First-principles data

With r2SCAN, we obtain for Cs2NaAsF6 (Fm-3m, cubic) a fluorine 2p occupation number per atom of 5.7 and a band center ε_2p − E_VBM of occupied F states of -3.27 eV.
With r2SCAN+U+rVV10, we obtain for C14H30CoN2O16 (P-1, triclinic) a nitrogen 2p occupation number per atom of 3.7, a band center ε_2p − E_VBM of occupied N states of -7.44 eV, a hydrogen 1s occupation number per atom of 0.5, a band center ε_1s − E_VBM of occupied H states of -6.58 eV, a cobalt 3d occupation number per atom of 7.2 and a band center ε_3d − E_VBM of occupied Co states of -1.97 eV.
With r2SCAN, we obtain for La4RuIr (C2/c, monoclinic) an iridium 5d occupation number per atom of 8.0 and an occupied Ir 5d band center relative to the Fermi level of -2.83 eV.
Calculations on Sc3RuPt2 (P-3m1) with r2SCAN yield a scandium 3d occupation number per atom of 1.8, an occupied Sc 3d band center relative to the Fermi level of -2.90 eV, a ruthenium 4d occupation number per atom of 7.6, an occupied Ru 4d band center relative to the Fermi level of -2.17 eV, a platinum 5d occupation number per atom of 9.0 and an occupied Pt 5d band center relative to the Fermi level of -4.10 eV.
Calculations on Rb2BaOs2O7 (I4/mmm, tetragonal) with r2SCAN yield a rubidium 4p occupation number per atom of 5.9, a band center ε_4p − E_VBM of occupied Rb states of -10.54 eV, a barium 5p occupation number per atom of 5.9, a band center ε_5p − E_VBM of occupied Ba states of -11.63 eV, an osmium 5d occupation number per atom of 5.4 and a band center ε_5d − E_VBM of occupied Os states of -4.61 eV.
With r2SCAN, we obtain for KIO3 (R3c) a potassium 3p occupation number per atom of 6.0, a band center ε_3p − E_VBM of occupied K states of -11.76 eV, an iodine 5p occupation number per atom of 2.2, a band center ε_5p − E_VBM of occupied I states of -5.09 eV, an oxygen 2p occupation number per atom of 5.0 and a band center ε_2p − E_VBM of occupied O states of -2.29 eV.
Calculations on C18H8S6 (P21/c, monoclinic) with r2SCAN+rVV10 yield a carbon 2p occupation number per atom of 3.0, a hydrogen 1s occupation number per atom of 0.7, a band center ε_1s − E_VBM of occupied H states of -7.14 eV, a sulfur 3p occupation number per atom of 3.9 and a band center ε_3p − E_VBM of occupied S states of -4.58 eV.
With r2SCAN, we obtain for CrNi8Ir2 (C2/m) a chromium 3d occupation number per atom of 5.0, an occupied Cr 3d band center relative to the Fermi level of -2.57 eV, a nickel 3d occupation number per atom of 8.8, an occupied Ni 3d band center relative to the Fermi level of -2.16 eV, an iridium 5d occupation number per atom of 8.0 and an occupied Ir 5d band center relative to the Fermi level of -3.80 eV.
With r2SCAN, we obtain for La2EuSi2 (P4/mbm, tetragonal) a europium 4f occupation number per atom of 6.8, an occupied Eu 4f band center relative to the Fermi level of -0.41 eV, a silicon 3p occupation number per atom of 3.0 and an occupied Si 3p band center relative to the Fermi level of -2.01 eV.
With r2SCAN+rVV10, we obtain for Ba6Bi3As (P21/c, monoclinic) an arsenic 4s occupation number per atom of 1.8, a band center ε_4s − E_VBM of occupied As states of -8.79 eV, an arsenic 4p occupation number per atom of 5.0 and a band center ε_4p − E_VBM of occupied As states of -0.91 eV.
With r2SCAN, we obtain for YbF2 (P42/mnm) an ytterbium 5d occupation number per atom of 0.6, an occupied Yb 5d band center relative to the Fermi level of -8.85 eV, an ytterbium 4f occupation number per atom of 13.9, an occupied Yb 4f band center relative to the Fermi level of -0.21 eV, a fluorine 2p occupation number per atom of 5.6 and an occupied F 2p band center relative to the Fermi level of -8.53 eV.
Calculations on Eu3Au (Pnma, orthorhombic) with r2SCAN yield a europium 5d occupation number per atom of 1.5, an occupied Eu 5d band center relative to the Fermi level of -1.54 eV, a europium 4f occupation number per atom of 6.9, an occupied Eu 4f band center relative to the Fermi level of -0.53 eV, a gold 5d occupation number per atom of 9.6 and an occupied Au 5d band center relative to the Fermi level of -4.93 eV.
With r2SCAN, we obtain for ZnGa4Al15 (P4/mmm, tetragonal) an aluminum 3p occupation number per atom of 2.0 and an occupied Al 3p band center relative to the Fermi level of -4.70 eV.
Calculations on C26H16N8O2 (P-1, triclinic) with r2SCAN+rVV10 yield a nitrogen 2p occupation number per atom of 3.5 and a band center ε_2p − E_VBM of occupied N states of -4.73 eV.
Calculations on SrFe2Rh3 (P6/mmm) with r2SCAN yield an iron 3d occupation number per atom of 6.5, an occupied Fe 3d band center relative to the Fermi level of -3.47 eV, a rhodium 4d occupation number per atom of 8.5 and an occupied Rh 4d band center relative to the Fermi level of -2.33 eV.
With r2SCAN, we obtain for Pd5Au2Te (I4/mmm, tetragonal) a tellurium 5p occupation number per atom of 3.8 and an occupied Te 5p band center relative to the Fermi level of -5.44 eV.